Calculated properties

Formula & System & Method & Remark & Result \\
\hline
cleavage of the Si–Si bond in the Si cluster model Si(OH)$_3$-SiH(SiH$_3$)$_2$ by aqueous HF$_2$⁻ & 3 further explicit waters, etchant at 1 mol/L, associative path & r²SCAN-D4/SMD//B3LYP-D4 & this method missed its lab check & effective activation Gibbs energy at 25 °C (maximum rise above the lowest preceding minimum, reactants included) 44.9 kJ/mol; log10(k$_{Eyring}$/s⁻¹) per bond at 25 °C with 1 mol/L etchant 4.9 \\
aqueous reaction of the OH⁻ ion with B(OH)$_2$-OSi(OH)$_3$ (a model cluster for borosilicate glass) that breaks the B–O bond & 1 further explicit water, etchant at 1 mol/L, associative path & ωB97M-V/C-PCM//B3LYP-D4 & this method missed its lab check; with so few waters the barrier may be far off & effective activation Gibbs energy at 25 °C (maximum rise above the lowest preceding minimum, reactants included) 51.5 kJ/mol; log10(k$_{Eyring}$/s⁻¹) per bond at 25 °C with 1 mol/L etchant 3.8 \\
breaking by HF$_2$⁻ in the presence of NH$_4$⁺, in water, of the Si-Si bond of a corner SiH-Si on a ten-atom silicon cage capped with H (a (111)-face cluster model of silicon) & 3 further explicit waters, etchant at 1 mol/L, its parts already together, an alternative to the lowest path found, direct path with no adduct & r²SCAN-D4/SMD//B3LYP-D4 & this method missed its lab check & effective activation Gibbs energy at 25 °C (maximum rise above the lowest preceding minimum, reactants included) 127.6 kJ/mol \\
HF$_2$⁻-induced splitting of the Si–N bond of the water-solvated silicon nitride cluster SiF$_3$-NHSiF$_3$ & 3 further explicit waters, etchant at 1 mol/L, associative path & r²SCAN-D4/SMD//B3LYP-D4 & this method missed its lab check; ωB97M-V's Si-N barriers are far below those from measured etch rates & effective activation Gibbs energy at 25 °C (maximum rise above the lowest preceding minimum, reactants included) 36.0 kJ/mol; log10(k$_{Eyring}$/s⁻¹) per bond at 25 °C with 1 mol/L etchant 6.5 \\
aqueous oxidation of the Si-Si bond of SiH2(NH2)-SiH3 (a cluster model of silicon-rich nitride) by peracetic acid & 3 further explicit waters, etchant at 1 mol/L, multistep oxidation & ωB97M-V/C-PCM//B3LYP-D4 & this method missed its lab check; probably overstates the barrier, as another protonated group would leave first & effective activation Gibbs energy at 25 °C (maximum rise above the lowest preceding minimum, reactants included) 45.5 kJ/mol; log10(k$_{Eyring}$/s⁻¹) per bond at 25 °C with 1 mol/L etchant 4.8 \\
aqueous cleavage of the Si-As bond of SiH2(OH)-AsH2 (a cluster model of arsenic-doped silicon) by F⁻ with NH4⁺ & 3 further explicit waters, etchant at 1 mol/L, its parts already together, associative path & PBE0-D3(BJ)/SMD//B3LYP-D4 & this method missed its lab check & effective activation Gibbs energy at 25 °C (maximum rise above the lowest preceding minimum, reactants included) 40.9 kJ/mol; log10 of the per-bond transition state theory rate in s⁻¹ at 25 °C with 1 M preformed etchant complex 5.6 \\
cleavage of the Zr–O bond by H$_2$O$_2$ (O–O bond retained) in water for the Zr(OH)F$_2$-OZr(OH)$_3$ cluster model of ZrO$_2$ & 3 further explicit waters, etchant at 1 mol/L, an alternative to the lowest path found, a path on which the metal first binds the new group & ωB97M-V/C-PCM//B3LYP-D4 & this method missed its lab check; the metal has fewer neighbors than in many solids, so may react far more easily than its film; the metal may hold too few waters; ωB97M-V's barriers on metals are below measured ones; forms with a further bridge, which can be much lower, were left out & effective activation Gibbs energy at 25 °C (maximum rise above the lowest preceding minimum, reactants included) 94.6 kJ/mol \\
aqueous-phase Si-N cleavage by HF + H$_3$PO$_4$ in Si(NH$_2$)$_2$(OH)-N(SiH$_3$)$_2$ (SiN cluster model) & 3 further explicit waters, etchant at 1 mol/L, its parts already together, associative path & ωB97M-V/SMD//B3LYP-D4 & this method missed its lab check; probably overstates the barrier, as another protonated group would leave first; ωB97M-V's Si-N barriers are far below those from measured etch rates & effective activation Gibbs energy at 25 °C (maximum rise above the lowest preceding minimum, reactants included) 45.4 kJ/mol; log10 of the per-bond transition state theory rate in s⁻¹ at 25 °C with 1 M preformed etchant complex 4.8 \\
aqueous-phase scission of the Si-N linkage of the cluster Si(NH$_2$)$_2$(OH)-NHSiH$_3$ (model for silicon nitride) by NH$_2$OH, with O as the attacking atom & 3 further explicit waters, etchant at 1 mol/L, a second alternative to the lowest path found, associative path & ωB97M-V/SMD//B3LYP-D4 & this method missed its lab check; rough, as a constrained structure stands in for a saddle; ωB97M-V's Si-N barriers are far below those from measured etch rates & effective activation Gibbs energy at 25 °C (maximum rise above the lowest preceding minimum, reactants included) 71.0 kJ/mol \\
splitting of the silicon model compound SiF$_3$-SiH(SiH$_3$)$_2$ at the Si-Si bond by HF in water & 3 further explicit waters, etchant at 1 mol/L, an alternative to the lowest path found, associative path & ωB97M-V/C-PCM//B3LYP-D4 & this method missed its lab check & effective activation Gibbs energy at 25 °C (maximum rise above the lowest preceding minimum, reactants included) 101.9 kJ/mol \\
the aqueous cleavage of the Si-Sb bond of SiH2(OH)-SbH2 (a cluster model of antimony-doped silicon) by acid hydrolysis with H3O⁺ & 3 further explicit waters, etchant at 1 mol/L, associative path & ωB97M-V/C-PCM//B3LYP-D4 & this method missed its lab check; probably too high, as the hydronium must stay beside the bond & effective activation Gibbs energy at 25 °C (maximum rise above the lowest preceding minimum, reactants included) 125.9 kJ/mol; log10(k$_{Eyring}$/s⁻¹) per bond at 25 °C with 1 mol/L etchant -9.3 \\
the aqueous cleavage of the Si-C bond of Si(OH)F2-CH2SiH3 (a cluster model of SiC or SiCO) by HF with H3O⁺ & 3 further explicit waters, etchant at 1 mol/L, its parts already together, associative path & ωB97M-V/C-PCM//B3LYP-D4 & this method missed its lab check & effective activation Gibbs energy at 25 °C (maximum rise above the lowest preceding minimum, reactants included) 147.9 kJ/mol; log10 of the per-bond transition state theory rate in s⁻¹ at 25 °C with 1 M preformed etchant complex -13.1 \\
the aqueous oxidation of the Ge-H bond of GeH2(GeH3)-H (a cluster model of germanium) by H2O2 with NH3 & 3 further explicit waters, etchant at 1 mol/L, its parts already together, one-step oxidation & ωB97M-V/C-PCM//B3LYP-D4 & this method missed its lab check; B3LYP-D4 and ωB97M-V disagree, so the saddle may be misplaced; probably too high, as this functional overestimates saddles with a long O-O bond; ωB97M-V's barriers for Ge and SiGe are far above those from measured etch rates & effective activation Gibbs energy at 25 °C (maximum rise above the lowest preceding minimum, reactants included) 179.0 kJ/mol; log10 of the per-bond transition state theory rate in s⁻¹ at 25 °C with 1 M preformed etchant complex -18.6 \\
aqueous Zr-O scission with HF as the etching species (Zr(OH)$_3$-OZr(OH)$_3$ cluster for ZrO$_2$) & 4 further explicit waters, etchant at 1 mol/L, an alternative to the lowest path found, a path on which the metal first binds the new group & ωB97M-V/SMD//B3LYP-D4 & this method missed its lab check; the metal has fewer neighbors than in many solids, so may react far more easily than its film; the metal may hold too few waters; ωB97M-V's barriers on metals are below measured ones; forms with a further bridge, which can be much lower, were left out & effective activation Gibbs energy at 25 °C (maximum rise above the lowest preceding minimum, reactants included) 55.9 kJ/mol \\
the aqueous cleavage of the Sc-O bond of Sc(OH)2(H2O)-OSi(OH)3 (a cluster model of a silicate of Sc) by HF & 3 further explicit waters, etchant at 1 mol/L, an alternative to the lowest path found, a path on which the metal first binds the new group & PBE0-D3(BJ)/SMD//B3LYP-D4 & this method missed its lab check; the metal has fewer neighbors than in many solids, so may react far more easily than its film; the metal may hold too few waters; ωB97M-V's barriers on metals are below measured ones; forms with a further bridge, which can be much lower, were left out & effective activation Gibbs energy at 25 °C (maximum rise above the lowest preceding minimum, reactants included) 43.2 kJ/mol \\
Si–N bond cleavage in SiF$_3$-NHSi(CH$_3$)$_3$ (a cluster model of SiCN) by HF together with H$_3$O⁺ in aqueous solution & 3 further explicit waters, etchant at 1 mol/L, its parts already together, an alternative to the lowest path found, associative path & ωB97M-V/C-PCM//B3LYP-D4 & this method missed its lab check; rough, as a constrained structure stands in for a saddle; ωB97M-V's Si-N barriers are far below those from measured etch rates & effective activation Gibbs energy at 25 °C (maximum rise above the lowest preceding minimum, reactants included) 100.2 kJ/mol \\